Simulation summary

Within RPBE, Y4BiSbS3 (space group P-6m2) (remark: doubtful: it includes the strain energy of another functional's geometry) is found to have a formation energy referenced to the P-6m2 phases of Y4Sb2S3 and Y4Bi2S3 of 0.959 meV atom⁻¹.